First-principles data

Σ3 (112)[1-10] symmetric tilt grain boundary of CsCl-structured NiAl with substitutional Cl on Al sites, solute coverage 1.24 atoms/nm²
functional: PBEsol + Landauer transport
remark: the same calculation in r2SCAN missed its lab check on pure metals' clean boundaries; may not be converged
solute-induced increase in specific grain boundary resistance: 0.151 fΩ m²
AR: 0.432 fΩ m²
average probability of electron reflection: 31.2 %
Landauer–Büttiker conductance per unit area: 0.7228 ×10¹⁵ S/m²

interstitial O at the asymmetric 52.2° grain boundary (3 -4 0)/(2 -11 10) (Σ75) in bcc Mo, site ranked 11 of 142 from the most stable by a learned potential, 0.67 solute atoms per nm²
functional: PBEsol + Landauer transport
remark: the same calculation in r2SCAN missed its lab check on pure metals' clean boundaries
solute-induced increase in specific grain boundary resistance: 0.056 fΩ m²
AR: 0.962 fΩ m²
average reflection probability R for electrons incident from the (3 -4 0) grain: 54.2 %
average reflection probability R for electrons incident from the (2 -11 10) grain: 53.6 %
Landauer–Büttiker conductance per unit area: 0.5604 ×10¹⁵ S/m²